Relaxed structures from a DFT study of the gas-phase oxidative addition Rh(hfac)(CO)2 + N2H4 → Rh(hfac)(NH2)2(CO)2; hfac: hexafluoroacetylacetonate

They can include metastable forms and fragments. Learned potentials proposed many of the starting structures.

A free molecule (7 C, 6 F, 5 H, 2 N, 4 O and 1 Rh atoms, singlet), relaxed in ωB97X-D3(BJ):
25
pbc="F F F"
Rh 1.056 0.771 -0.8
C 0.491 2.728 -0.679
O 0.267 3.829 -0.601
C 1.7 0.863 -2.554
O 2.123 0.887 -3.604
N 2.851 1.413 -0.174
H 3.572 0.786 -0.524
H 2.817 1.218 0.826
N 1.589 -1.145 -0.716
H 1.38 -1.632 -1.585
H 2.595 -1.23 -0.591
O 0.555 0.541 1.183
C -0.426 -0.15 1.56
C -1.471 -0.7 0.81
H -2.233 -1.268 1.335
C -1.609 -0.527 -0.575
O -0.859 0.07 -1.382
C -2.866 -1.113 -1.265
F -3.647 -1.811 -0.427
F -3.605 -0.118 -1.785
F -2.502 -1.929 -2.265
C -0.446 -0.338 3.095
F 0.721 -0.841 3.518
F -0.63 0.853 3.692
F -1.424 -1.159 3.507

The reactants' complex (7 C, 6 F, 5 H, 2 N, 4 O and 1 Rh atoms, singlet), relaxed in ωB97X-D3(BJ):
25
pbc="F F F"
Rh 1.254 1.312 -0.498
C 0.149 2.803 -0.232
O -0.526 3.697 -0.041
C 1.982 2.084 -2.012
O 2.434 2.555 -2.946
O 0.653 0.458 1.303
C -0.509 0.086 1.67
C -1.518 -0.502 0.932
H -2.473 -0.703 1.414
C -1.34 -0.9 -0.431
O -0.307 -0.857 -1.095
C -2.615 -1.428 -1.151
F -2.306 -2.12 -2.251
F -3.35 -2.225 -0.352
F -3.392 -0.387 -1.515
C -0.754 0.36 3.17
F -0.667 1.68 3.417
F -1.959 -0.054 3.596
F 0.177 -0.26 3.914
N 2.506 -1.021 -1.923
H 1.527 -1.1 -2.183
H 2.871 -1.966 -1.832
N 2.518 -0.386 -0.638
H 3.478 -0.134 -0.424
H 2.169 -0.992 0.106
